Calculations on O at an interstitial site in amorphous In-Ga oxide (In:Ga = 3:1 at. ratio) (at a site where it rests at charge 0 as a peroxide ion, with O bonded to In at 2.16 Å, In at 2.25 Å, In at 2.45 Å, and O bonded to Ga at 2.01 Å, In at 2.10 Å) with hybrid DFT (HSE06) (remark: a learned potential made the glass; not checked against measurements, and a related check on crystals missed; a single hole may be bound too weakly; one site in one model; a lower form of another sort isn't counted) yield a transition level below conduction band (0/-1) of -0.24 eV, a transition level below conduction band (-1/-2) of 1.24 eV, a transition level above valence band (0/-1) of 2.47 eV and a transition level above valence band (-1/-2) of 0.99 eV.

Calculations on low-density amorphous InGaZnO₄ (4.75 g/cm³) with one O atom replaced by F (O position, pre-defect bond distances (Å): 1.88 (Ga), 2.01 (Zn), 2.26 (In), 2.45 (In)) with HSE06 (relaxed in HSE06) (remark: a learned potential made the glass; not checked against measurements; one site in one model) yield a transition level below conduction band (+1/-1) of -0.01 eV.

Calculations on one Cl atom replacing one O atom in amorphous In-Ga-Zn oxide (In:Ga:Zn atomic ratio 2:1:1) (fourfold oxygen site, bonds of 1.86 and 1.88 Å to Ga, 2.10 Å to Zn and 2.14 Å to In before defect formation) with hybrid DFT (HSE06) (remark: a learned potential made the glass; not checked against measurements; one site in one model) yield a transition level below conduction band (+1/-1) of -1.33 eV.

With HSE06 (relaxed in HSE06), we obtain for Cl on O's site in amorphous In-Ga-Zn oxide (In:Ga:Zn = 2:3:1) (at an O site originally bonded to Ga at 1.88 Å, Ga at 2.02 Å, Zn at 2.12 Å, In at 2.22 Å) (remark: a learned potential made the glass; not checked against measurements; one site in one model) a transition level below conduction band (+1/-1) of -0.54 eV.

Calculations on hydrogen interstitial (H_i) in a-In-Ga-Zn-O with In:Ga:Zn = 3:1:1 (168-atom cell, configuration 7) with HISS (remark: a learned potential made the glass; not checked against measurements) yield a transition level below conduction band (+1/-1, between each charge's most stable site, counting only the hydride at -1) of -0.79 eV and a transition level below conduction band (+1/-1, between each charge's most stable site) of -0.52 eV.

With hybrid DFT (HSE06), we obtain for O at an interstitial site in amorphous In-Ga oxide (In:Ga = 2:1 at. ratio) (site geometry at q = 0: peroxide, O(1)–In 2.12, 2.19 Å, O(2)–In 2.22, 2.25, 2.35 Å) (remark: a learned potential made the glass; not checked against measurements, and a related check on crystals missed; the RPA puts such levels lower in energy; one site in one model) a transition level below conduction band (0/-2) of 0.74 eV.

With DD-PBE0, we obtain for hydrogen interstitial (H_i) in a-In-Ga-Zn-O with In:Ga:Zn = 1:3:2 (mean of the values at the individual sites) (remark: a learned potential made the glass; not checked against measurements; some of its traps are shallow in r2SCAN, and may ionise in a larger cell) a transition level below conduction band (+1/-1) of 0.05 eV and a transition level below conduction band (+1/-1, after any downhill hop at each charge) of 0.04 eV.

With HISS, we obtain for STHs (O-O peroxide defect, q = +2) in a-Ga-Zn-O (Ga/Zn = 5/1) (on atoms within a few Å of an O site at the top of the valence band, originally bonded to Zn at 1.89 Å, Ga at 1.90 Å, Zn at 1.95 Å) (remark: a learned potential made the glass; not checked against measurements, and a related check on crystals missed; one site in one model) a transition level below conduction band (+2/0) of 2.99 eV and a transition level above valence band (+2/0) of 1.31 eV.

With DD-PBE0, we obtain for an interstitial O₂ molecule in a-InGaZnO of composition In:Ga:Zn = 4:2:3 (void-adjacent site where it sits as triplet O₂ in charge state 0, one O not bonded to any metal, the other bonded to In at 2.59 Å) (remark: a learned potential made the glass; not checked against measurements, and a related check on crystals missed; one site in one model; includes a lasting rearrangement of the glass) a transition level below conduction band (0/-1) of 1.23 eV and a transition level below conduction band (-1/-2) of 0.68 eV.

With hybrid DFT (HSE06), we obtain for an O vacancy in amorphous In-Ga-Zn oxide (In:Ga:Zn = 1:4:1) (174-atom sample no. 5) (remark: a learned potential made the glass; not checked against measurements; the RPA puts such levels lower in energy) a transition level below conduction band (+2/0, between each charge's most stable site) of 0.23 eV.

With HISS, we obtain for one N atom replacing one O atom in amorphous In-Ga-Zn oxide (In:Ga:Zn atomic ratio 2:1:2) (threefold O site in the pristine host, with Zn at 1.97 Å and In at 2.04 and 2.09 Å) (remark: a learned potential made the glass; not checked against measurements, and a related check on crystals missed; a single hole may be bound too weakly; one site in one model) a transition level below conduction band (+1/0) of 1.52 eV, a transition level below conduction band (0/-1) of 0.19 eV, a transition level above valence band (+1/0) of 1.81 eV and a transition level above valence band (0/-1) of 3.14 eV.

With HSE06 (relaxed in HSE06), we obtain for O at an interstitial site in amorphous In-Ga oxide (In:Ga = 1:5 at. ratio) (at a site where it rests at charge 0 as a peroxide ion, with O bonded to Ga at 1.94 Å, Ga at 1.95 Å, and O bonded to Ga at 1.94 Å) (remark: a learned potential made the glass; not checked against measurements, and a related check on crystals missed; one site in one model; includes a lasting rearrangement of the glass) a transition level below conduction band (-1/-2) of 1.77 eV, a transition level above valence band (0/-2) of 1.56 eV and a transition level above valence band (-1/-2) of 1.07 eV.

Calculations on one F atom replacing one O atom in amorphous In-Ga-Zn oxide (In:Ga:Zn atomic ratio 1:1:2) (O site originally coordinated by Zn (1.97 Å) and three In (2.12, 2.17 and 2.30 Å)) with DD-PBE0 (remark: a learned potential made the glass; not checked against measurements; one site in one model; includes a lasting rearrangement of the glass) yield a transition level below conduction band (+1/-1) of 0.27 eV.

Calculations on one N atom replacing one O atom in amorphous In-Ga-Zn oxide (In:Ga:Zn atomic ratio 2:1:3) (O site originally coordinated by three In (2.05, 2.28, 2.29 Å) and one Zn (2.16 Å)) with DD-PBE0 (remark: a learned potential made the glass; not checked against measurements, and a related check on crystals missed; a single hole may be bound too weakly; one site in one model) yield a transition level below conduction band (+1/0) of 0.69 eV, a transition level below conduction band (0/-1) of 0.98 eV, a transition level above valence band (+1/0) of 2.21 eV and a transition level above valence band (0/-1) of 1.91 eV.

With hybrid DFT (HSE06), we obtain for hydrogen interstitial (H_i) in a-In-Ga-Zn-O with In:Ga:Zn = 3:2:1 (174-atom cell, configuration 1) (remark: a learned potential made the glass; not checked against measurements; the RPA puts such levels lower in energy) a transition level below conduction band (+1/-1, between each charge's most stable site, counting only the hydride at -1) of -0.88 eV and a transition level below conduction band (+1/-1, between each charge's most stable site) of -0.51 eV.

With HSE06 (relaxed in HSE06), we obtain for a substitutional nitrogen impurity (N_O) in an amorphous oxide of Ga and Zn in the atomic ratio 1:2 (O site, first-shell Zn at 1.90, 1.92, 1.95 and 2.04 Å in the undefected cell) (remark: a learned potential made the glass; not checked against measurements, and a related check on crystals missed; the RPA puts such levels lower in energy; one site in one model) a transition level below conduction band (+1/-1) of 1.38 eV.